Simulation summary

At the r2SCAN with HSE06 band edges level, substitutional fluorine on the oxygen site in kappa-Al2O3 (on the 4a site, fractional coordinates 0.02, 0.82, 0.13) (remark: further charges may be stable) shows a transition level ε(+1/-1) measured from the VBM of 6.58 eV and a transition level ε(+1/-1) measured down from the CBM of 0.42 eV.